DFT results

LDA run on NdMo6Te8 in R-3, compare: mixture (remark: 4f levels left out) finished: volume in LDA = 23.47 Å³ per atom, formation energy in LDA = -0.408 eV per atom
LDA run on Ruddlesden-Popper Ca3Ti2O7, compare: mixture finished: volume in LDA = 11.38 Å³ per atom, formation energy in LDA = -3.498 eV per atom [experiment: formation enthalpy = -3950.5 kJ/mol, or -3.412 eV/atom (298 K)]